DFT results

* InTiRu<sub>2</sub> (P4/mmm): r2SCAN meta-GGA Re ε<sub>r</sub> at 633 nm wavelength 17, imaginary permittivity ε″ at 633 nm 26
* trigonal TlHgScCl6 (No. 163): r²SCAN+rVV10 V<sub>zz</sub>(Cl) -7.09 ×10²¹ V/m², Cl quadrupolar asymmetry parameter η<sub>Q</sub> 0.54, size of the Cl NMR quadrupolar coupling C<sub>Q</sub> 14.0 MHz, highest pure quadrupole resonance frequency of chlorine 7.33 MHz
* Ga<sub>4</sub>Ir<sub>4</sub>Sr<sub>3</sub> (I-43m): r2SCAN meta-GGA V<sub>zz</sub>(Sr) -12.5 ×10²¹ V/m², Sr quadrupolar asymmetry parameter η<sub>Q</sub> 0.00, size of the Sr NMR quadrupolar coupling C<sub>Q</sub> 91.8 MHz, highest pure quadrupole resonance frequency of strontium 15.3 MHz, V<sub>zz</sub>(Ga) -11.0 ×10²¹ V/m², Ga quadrupolar asymmetry parameter η<sub>Q</sub> 0.00
* Ga<sub>5</sub>ZnIr<sub>6</sub> (Cmmm): r2SCAN meta-GGA number of 4p electrons per gallium atom in filled states 2.2, barycentre of the filled part of the Ga 4p band referenced to the Fermi energy -5.48 eV
* Ni<sub>2</sub>O<sub>5</sub>S (I4<sub>1</sub>/amd): HSE06 hybrid DFT theoretical E<sub>g</sub>^dir 4.34 eV
* OsRbBr<sub>6</sub> (R-3m): r²SCAN+rVV10 net magnetization 0.0 Bohr magnetons per atom
* GaNi<sub>14</sub>Co (Amm2): r2SCAN meta-GGA size of the Ga NMR quadrupolar coupling C<sub>Q</sub> 1.92 MHz, highest pure quadrupole resonance frequency of gallium 0.962 MHz
* Mg(VO)2(PO4)2 (C2/m): r²SCAN+U Néel temperature T<sub>N</sub> 1.8 K, mean-field transition temperature T<sub>MF</sub> 4.0 K, Curie–Weiss temperature -0.058 K